Simulation summary

We ran SOGGA on the (0 1 0) face of monoclinic ScHf₂Zr₃N₆ (C2/m) (14.4 Å thin film) and found that its E_vac − E_F is 2.96 eV.